Computed values

- TaNbC [P3m1]: r2SCAN meta-GGA single-crystal elastic constant C33 490.7 GPa, single-crystal elastic constant C44 114.8 GPa
- LiCuClBr [P3m1]: DFT (PBEsol) single-crystal elastic constant C33 58.28 GPa, single-crystal elastic constant C44 5.86 GPa, Voigt-Reuss-Hill Poisson ratio ν$_{VRH}$ 0.388, longitudinal sound speed in the polycrystalline material 3.660 km s⁻¹, shear sound speed (polycrystalline) 1.564 km s⁻¹, Debye temperature Θ$_D$ from the average sound velocity 191.3 K
- PbCdSeTe [R3m]: DFT (PBEsol) single-crystal elastic constant C33 75.72 GPa, single-crystal elastic constant C44 26.89 GPa, Voigt-Reuss-Hill Poisson ratio ν$_{VRH}$ 0.327
- CuAl2SiN4 [P-6m2]: DFT (PBEsol) single-crystal elastic constant C33 316.4 GPa, single-crystal elastic constant C44 98.66 GPa
- MgGeN$_2$ [R3m]: DFT (PBEsol) single-crystal elastic constant C33 300.0 GPa, single-crystal elastic constant C44 51.83 GPa, Voigt-Reuss-Hill Poisson ratio ν$_{VRH}$ 0.284, longitudinal sound speed in the polycrystalline material 7.300 km s⁻¹, shear sound speed (polycrystalline) 4.011 km s⁻¹, Debye temperature Θ$_D$ from the average sound velocity 581.8 K
- TaMoN$_2$ [P$\bar{3}$m1]: DFT (PBE) single-crystal elastic constant C33 764.1 GPa, single-crystal elastic constant C44 259.8 GPa
- BaSrNF [R3m]: DFT (PBE) single-crystal elastic constant C33 71.72 GPa, single-crystal elastic constant C44 14.93 GPa, Voigt-Reuss-Hill Poisson ratio ν$_{VRH}$ 0.284, longitudinal sound speed in the polycrystalline material 4.023 km s⁻¹, shear sound speed (polycrystalline) 2.209 km s⁻¹, Debye temperature Θ$_D$ from the average sound velocity 261.6 K
- WMo$_3$N$_4$ [P$\bar{6}$m2]: DFT (PBEsol) single-crystal elastic constant C33 812.7 GPa, single-crystal elastic constant C44 246.5 GPa, Voigt-Reuss-Hill Poisson ratio ν$_{VRH}$ 0.244, longitudinal sound speed in the polycrystalline material 8.004 km s⁻¹, shear sound speed (polycrystalline) 4.655 km s⁻¹, Debye temperature Θ$_D$ from the average sound velocity 717.2 K
- Al$_5$GaN$_4$P$_2$ [P31m]: DFT (PBEsol) single-crystal elastic constant C33 268.7 GPa, single-crystal elastic constant C44 64.01 GPa, maximum phonon frequency at Γ (simulation cell) 722.7 cm^-1, Voigt-Reuss-Hill Poisson ratio ν$_{VRH}$ 0.274, Vickers hardness (empirical model) 11.19 GPa, longitudinal sound speed in the polycrystalline material 8.459 km s⁻¹
- WCu$_5$ [P6$_3$22]: DFT (PBE) single-crystal elastic constant C33 265.9 GPa, single-crystal elastic constant C44 30.01 GPa, Voigt-Reuss-Hill Poisson ratio ν$_{VRH}$ 0.373, longitudinal sound speed in the polycrystalline material 4.591 km s⁻¹, shear sound speed (polycrystalline) 2.064 km s⁻¹, Debye temperature Θ$_D$ from the average sound velocity 296.4 K
- BaCa$_2$F$_6$ [P$\bar{3}$m1]: DFT (PBEsol) single-crystal elastic constant C33 120.1 GPa, single-crystal elastic constant C44 39.11 GPa
- Cd$_4$Hg$_2$S$_3$Se$_3$ [P3m1]: DFT (PBE) single-crystal elastic constant C33 78.19 GPa, single-crystal elastic constant C44 13.08 GPa, Voigt-Reuss-Hill Poisson ratio ν$_{VRH}$ 0.357
- YScInN3 [P3m1]: DFT (PBE) single-crystal elastic constant C33 324.9 GPa, single-crystal elastic constant C44 78.40 GPa, Voigt-Reuss-Hill Poisson ratio ν$_{VRH}$ 0.263, longitudinal sound speed in the polycrystalline material 6.940 km s⁻¹, shear sound speed (polycrystalline) 3.936 km s⁻¹, Debye temperature Θ$_D$ from the average sound velocity 552.9 K
- LuB$_2$C$_2$ [P4/mbm]: DFT (PBEsol) single-crystal elastic constant C33 245.6 GPa, single-crystal elastic constant C44 88.29 GPa, Voigt-Reuss-Hill Poisson ratio ν$_{VRH}$ 0.225, longitudinal sound speed in the polycrystalline material 6.908 km s⁻¹, shear sound speed (polycrystalline) 4.116 km s⁻¹, Debye temperature Θ$_D$ from the average sound velocity 641.1 K
- Ti3Nb3Bi2 [R32]: DFT (PBEsol) single-crystal elastic constant C33 177.1 GPa, single-crystal elastic constant C44 46.66 GPa
- Ni$_2$GaAl$_2$ [P3m1]: DFT-LDA single-crystal elastic constant C33 345.6 GPa, single-crystal elastic constant C44 88.18 GPa